Simulation summary

At the WC level, La2PtAl3 (R-3m) shows a near-Fermi-level density of states (DOS, window half-width ≈ 0.2 eV) of 0.552 states/eV per atom. At the r2SCAN+rVV10 level, Cu2Ag5 (C2/m) shows a near-Fermi-level density of states (DOS, window half-width ≈ 0.2 eV) of 0.266 states/eV per atom. According to LDA, ScInSb2Te6 (R3m) has a near-Fermi-level density of states (DOS, window half-width ≈ 0.2 eV) of 0.281 states/eV per atom. According to mBEEF, PdNi2InSb (P3m1) (at 7.5 GPa) has a near-Fermi-level density of states (DOS, window half-width ≈ 0.2 eV) of 0.460 states/eV per atom. According to SOGGA, Ta2CdCl6 (C2/m) (remark: doubtful) has a near-Fermi-level density of states (DOS, window half-width ≈ 0.2 eV) of 0.344 states/eV per atom. At the OFR2 level, W2B (I4/mcm) (+1.5% biaxial strain in (110), no Poisson relaxation) shows a near-Fermi-level density of states (DOS, window half-width ≈ 0.2 eV) of 0.570 states/eV per atom, an E_strain of 12.65 meV per atom and a mean in-plane stress σ∥ (positive = tensile) of 11.18 GPa. At the vdW-DF-cx level, V2IrCu (P4/mmm) shows a near-Fermi-level density of states (DOS, window half-width ≈ 0.2 eV) of 1.320 states/eV per atom and an average electron speed at the Fermi level of 3.029 10⁵ m/s. According to LDA, MnPb2 (I4/mcm) has a near-Fermi-level density of states (DOS, window half-width ≈ 0.2 eV) of 0.758 states/eV per atom and a largest local spin magnetic moment μ_spin of 3.545 Bohr magnetons.